DFT results

- Hf6AgSb2 (P-62m): SevenNet-l3i5 (machine-learned potential) elastic constant C44 51.10 GPa, Poisson's ratio (Hill average) 0.395, longitudinal speed of sound in a polycrystal 3.540 km/s, transverse speed of sound in a polycrystal 1.474 km/s, elastic Debye temperature 177.8 K
- Cs2SrMgBi2 (P-4m2), neutral Cu interstitial, 24-atom cell, from the pure elements: r2SCAN+rVV10 formation energy 1.82 eV
- CuB2C8N8, 2D form: r2SCAN+D4 largest spin moment on one atom 0.755 μB
- AgSO4 (P-1), neutral O interstitial, 36-atom cell, from the pure elements: r2SCAN formation energy 1.57 eV